First-principles data

| Formula | Symmetry | System | Theory | Remark | Result |
|---|---|---|---|---|---|
| orthorhombic Nb₂WMo₅ | Imm2, no. 44 | - | r2SCAN | - | volume per atom 16.2 Å³/atom |
| hexagonal LaNbB₄ | P6/mmm, no. 191 | - | PBEsol | - | D(E) averaged from about 0.2 eV below to about 0.2 eV above E_F 0.159 states/eV per atom; Voigt–Reuss–Hill shear modulus 203.5 GPa; isotropic Young's modulus in the Voigt–Reuss–Hill (VRH) scheme 459.4 GPa; stiffness matrix element C11 493.7 GPa; stiffness matrix element C12 22.67 GPa; stiffness matrix element C13 103.6 GPa |
| rhombohedral HfPd₄Al₃ | R3̄m, no. 166 | -3% (0001) biaxial strain, out-of-plane dimension fixed | PET-OMAD-S (machine-learned potential) | - | energy relative to the unstrained structure 32.36 meV per atom; mean biaxial stress (tension positive) -12.40 GPa |
| HfZr3Ni2Ge2Si2 | Cm | -3% biaxial strain in the (010) plane | r2SCAN | - | maximum first-shell bond length around hafnium 2.966 Å; relative change in the (010) interplanar spacing 2.817 % |
| orthorhombic Ba₂Pd₂SeS₃ | Ima2, no. 46 | - | HSE06 | - | relative energy E_rel (reference: Pm ordering) -1.567 meV per atom |
| Cd3ZnS4 | R-3m | at 8 GPa | HSE06 | - | calculated electronic band gap 1.08 eV |
| tetragonal MgHgSn₂As₄ | I4̄, no. 82 | - | PBEsol | - | volume per atom 27.9 Å³/atom |
| hexagonal SrPdP | P6₃/mmc, no. 194 | - | vdW-DF-cx | - | formation energy per atom -1.08 eV/atom |
| orthorhombic Ba₃Ti₂O₇ | Imm2, no. 44 | -3% (010) biaxial strain | LDA | - | calculated electronic band gap 1.93 eV |
| monoclinic Cu₂MnSiS₃Se | Cm, no. 8 | lattice parameters set to Cu₂CdSiS₃Se values | r2SCAN | - | K_0 65 GPa |
| PdFe2Te4 | C2/m | - | PET-OMat-S (machine-learned potential) | without LO-TO splitting | highest-frequency Γ mode without LO–TO splitting 205 cm^-1 |
| tetragonal Mn₃Co₄Ge | P4/mmm, no. 123 | - | PBEsol | - | net spin moment 1.63 Bohr magnetons per atom |
| monoclinic Ni₃AgPb₂Bi | Cm, no. 8 | - | TPSS | - | D(E) averaged from about 0.2 eV below to about 0.2 eV above E_F 0.593 states/eV per atom |
| monoclinic sodium pyrosilicate | P2/c, no. 13 | +2% (001) biaxial strain, out-of-plane dimension fixed | DD-r2SCANH | - | calculated minimum vertical band gap 7.371 eV |
| rhombohedral MnIr₂Sn₄ | R3̄m, no. 166 | - | PBEsol | not the ground state | volume per atom 19.0 Å³/atom |
| monoclinic Ti₅Pt | C2/m, no. 12 | - | r2SCAN | - | formation energy per atom -0.37 eV/atom |
| In2SnO | P63/mmc | - | HSE06 | - | D(E) averaged from about 0.2 eV below to about 0.2 eV above E_F 0.276 states/eV per atom; stiffness matrix element C11 65.16 GPa; stiffness matrix element C12 68.01 GPa; stiffness matrix element C13 41.64 GPa; stiffness matrix element C33 91.11 GPa; stiffness matrix element C44 -4.73 GPa |
| tetragonal CaRhCoP₂ | I4̄m2, no. 119 | pressure: 8 GPa | r2SCAN | - | net spin moment 0.21 Bohr magnetons per atom |
| monoclinic TaW₃C₂N₂ | Cm, no. 8 | ε_[001] = -0.8%, uniaxial | PET-MAD-S 1.6 (machine-learned potential) | - | energy relative to the unstrained structure 1.095 meV per atom; uniaxial stress σ (positive in tension) -4.059 GPa |
| monoclinic CsY₅S₈ | C2/m, no. 12 | - | MACE-MPA-0 (machine-learned potential) | without LO-TO splitting | highest-frequency Γ mode without LO–TO splitting 325 cm^-1 |
| Ga2TiO5 | Cmcm | - | r2SCAN | - | effective mass of electrons 1.53 m0 |
| monoclinic Ba₂Ag₂Zn₄GaPb | C2, no. 5 | under uniaxial strain of -2.4% in the [010] direction, other dimensions fixed | r2SCAN | - | calculated electronic band gap 0.00 eV |
| Mn3Sn | P63/mmc | +3.6% shear strain between [0001] and [1-100] | HISS | - | calculated electronic band gap 0.00 eV |
| monoclinic Cd₄Se₃Te | Cm, no. 8 | -1.2% (100) biaxial strain | PBEsol | doubtful: the gap is so narrow that the bands may be inverted | harmonic mean of the directional hole effective masses 0.130 m0 |
| rhombohedral Sn₂Si₅C₄Ge₃ | R3m, no. 160 | pressure: 1.5 GPa | rev-vdW-DF2 | - | volume per atom 16.3 Å³/atom |
| orthorhombic TaRuCoAl | Pmmm, no. 47 | - | HSE06 | - | net spin moment 0.26 Bohr magnetons per atom |
| InGeTe2 | P4/mmm | - | r2SCAN+SOC | - | calculated electronic band gap 0.00 eV |
| tetragonal LaSnO₂Br | I4mm, no. 107 | - | r2SCAN | - | K_0 30 GPa |
| tetragonal HfNb₅CrN₇ | I4mm, no. 107 | - | r2SCAN | - | formation energy per atom -1.25 eV/atom |
| monoclinic C₁₀H₁₀Cl₄N₂Pt | C2/m, no. 12 | pressure: 2 GPa | HISS | - | calculated electronic band gap 2.61 eV |
| trigonal Al₂BN₂As | P3m1, no. 156 | lattice parameters set to Al₂BN₂P values | HSE06 | - | calculated electronic band gap 0.00 eV |
| orthorhombic Sn₂Ge₂SSe₃ | Cmmm, no. 65 | - | PET-OMat-S (machine-learned potential) | - | wavenumber of the lowest-lying optical phonon at the Brillouin zone centre (negative if imaginary) -143.1 cm^-1 |